First-principles data

- ordered In₀.₂₅Ga₀.₅Al₀.₂₅P (space group I-4, tetragonal): HSE06 hybrid DFT calculated largest energy gap near the Fermi level 2.351 eV, calculated energy gap between occupied and unoccupied states 2.351 eV